[scalar-relativistic r²SCAN] pair of neutral P and Ge atoms in vacuum, lowest-energy electronic solution found: energy gap between the two lowest electronic configurations found at 0.25 Å = 0.02 eV, energy gap between the two lowest electronic configurations found at 0.3 Å = 0.44 eV, energy gap between the two lowest electronic configurations found at 0.35 Å = 0.97 eV, energy gap between the two lowest electronic configurations found at 0.4 Å = 0.86 eV, energy gap between the two lowest electronic configurations found at 0.6 Å = 0.38 eV, energy gap between the two lowest electronic configurations found at 1.8 Å = 0.77 eV